DFT results

crystal; symmetry; method; result
KMg₄Sb₃; R-3m, no. 166; PET-MAD-S 1.6+D3(BJ) (machine-learned potential); "polycrystalline shear modulus in the Voigt-Reuss-Hill approximation 21.59 GPa; VRH-averaged elastic modulus E 52.89 GPa; C11 67.46 GPa; C12 25.68 GPa; C13 14.48 GPa; C33 50.25 GPa"
PrNiSi; P4/nmm; SevenNet-0 (machine-learned potential); "polycrystalline shear modulus in the Voigt-Reuss-Hill approximation 11.01 GPa; VRH-averaged elastic modulus E 30.67 GPa; C11 91.86 GPa; C12 18.42 GPa; C13 39.77 GPa; C33 54.14 GPa"
InGa₂Si; Pmmm, no. 47; PBEsol; "polycrystalline shear modulus in the Voigt-Reuss-Hill approximation 16.56 GPa; VRH-averaged elastic modulus E 45.45 GPa; direction-averaged Drude plasma frequency 9.550 eV; orientationally averaged ρλ figure of merit 7.315 10⁻¹⁶ Ω m²; Poisson's ratio (Voigt–Reuss–Hill average) 0.372; longitudinal sound velocity vl (polycrystalline) 3.656 km/s"
InGa₃SbAs₃; Pm, no. 6; PBEsol; "polycrystalline shear modulus in the Voigt-Reuss-Hill approximation 34.18 GPa; VRH-averaged elastic modulus E 86.10 GPa; maximum phonon frequency at Γ (simulation cell) 255.0 cm⁻¹; mixing enthalpy with respect to Pmm2 InGa₃As₄ and Pmm2 InGa₃Sb₄ 18.35 meV per atom; Poisson's ratio (Voigt–Reuss–Hill average) 0.260; calculated Vickers hardness (empirical relation) 5.161 GPa"
V2Ir3Ga; P4/mmm; SevenNet-l3i5 (machine-learned potential); "polycrystalline shear modulus in the Voigt-Reuss-Hill approximation 33.77 GPa; VRH-averaged elastic modulus E 96.23 GPa; C11 322.4 GPa; C12 132.4 GPa; C13 181.3 GPa; C33 291.9 GPa"
Mg₅S₂SeTe₂; Cm, no. 8; PET-OMat-S (machine-learned potential); "polycrystalline shear modulus in the Voigt-Reuss-Hill approximation 16.72 GPa; VRH-averaged elastic modulus E 44.40 GPa; maximum phonon frequency at Γ (simulation cell) 337.2 cm⁻¹; Poisson's ratio (Voigt–Reuss–Hill average) 0.327; longitudinal sound velocity vl (polycrystalline) 4.590 km/s; vt (polycrystal) 2.326 km/s"
Sr₂SnTe₃Se; Ama2, no. 40; PBEsol; "polycrystalline shear modulus in the Voigt-Reuss-Hill approximation 14.41 GPa; VRH-averaged elastic modulus E 36.96 GPa; Poisson's ratio (Voigt–Reuss–Hill average) 0.283; longitudinal sound velocity vl (polycrystalline) 3.021 km/s; vt (polycrystal) 1.663 km/s"
NaMgAgF₆; P312, no. 149; SevenNet-l3i5 (machine-learned potential); "polycrystalline shear modulus in the Voigt-Reuss-Hill approximation 15.99 GPa; VRH-averaged elastic modulus E 41.42 GPa; C11 78.04 GPa; C12 40.62 GPa; C13 21.82 GPa; C33 29.48 GPa"
BeCdSn₂Sb₄; I-42m, no. 121; MACE-MPA-0 (machine-learned potential); "polycrystalline shear modulus in the Voigt-Reuss-Hill approximation 15.67 GPa; VRH-averaged elastic modulus E 42.36 GPa; C11 64.41 GPa; C12 41.47 GPa; C13 40.73 GPa; C33 54.54 GPa"
Al₂B₃N₄P; Imm2, no. 44; PBEsol; "polycrystalline shear modulus in the Voigt-Reuss-Hill approximation 174.5 GPa; VRH-averaged elastic modulus E 420.6 GPa; Poisson's ratio (Voigt–Reuss–Hill average) 0.205; calculated Vickers hardness (empirical relation) 26.34 GPa; longitudinal sound velocity vl (polycrystalline) 11.96 km/s"
Sr₂LuPO₆; Fm-3m, no. 225; SevenNet-0 (machine-learned potential); "polycrystalline shear modulus in the Voigt-Reuss-Hill approximation 88.48 GPa; VRH-averaged elastic modulus E 228.9 GPa; Poisson's ratio (Voigt–Reuss–Hill average) 0.294; longitudinal sound velocity vl (polycrystalline) 6.808 km/s; vt (polycrystal) 3.679 km/s; θD^el 532.2 K"
HfInTe2; R-3m; SevenNet-l3i5 (machine-learned potential); "polycrystalline shear modulus in the Voigt-Reuss-Hill approximation 8.83 GPa; VRH-averaged elastic modulus E 22.84 GPa; C11 36.51 GPa; C12 5.55 GPa; C13 3.92 GPa; C33 72.79 GPa"